Simulation summary

Calculations on a Hf2PtSi2(100) slab [P4/mbm, no. 127] (slab thickness = 9.5 Å) with DFT (r2SCAN) yield a surface formation energy of 2.01 J/m^2.

Calculations on the (010) surface of K2PbSeTe [P21/m] (9.0 Å film) with DFT-PBEsol yield a surface formation energy of 0.16 J/m^2.

With r2SCAN+SOC, we obtain for a ScAuAgGa(110) slab [F-43m, no. 216] (slab thickness = 6.9 Å) (remark: doubtful: it includes the strain energy of another functional's geometry) a surface formation energy of 1.09 J/m^2.

With PET-MAD-S 1.6 (machine-learned potential), we obtain for a Sc6PtSe5(010) slab [C2/m, no. 12] (slab thickness = 11.5 Å) a surface formation energy of 0.78 J/m^2.

Calculations on the (100) surface of SrZn2Ge2 [P4/nmm] (8.7 Å film) with hybrid DFT (HSE06) (remark: doubtful: it includes the strain energy of another functional's geometry) yield a surface formation energy of 0.75 J/m^2.

Calculations on a FeNiCu2(110) slab [P4mm, no. 99] (slab thickness = 5.3 Å) with DFT-PBEsol yield a surface formation energy of 2.21 J/m^2.

With r2SCAN+SOC, we obtain for a Ti2TaW2Mo4(100) slab [C2/m, no. 12] (slab thickness = 6.4 Å) a surface formation energy of 3.22 J/m^2.

Calculations on a LuSF(11-20) slab [R-3m, no. 166] (slab thickness = 5.8 Å) with PET-OMat-S (machine-learned potential) yield a surface formation energy of 0.84 J/m^2.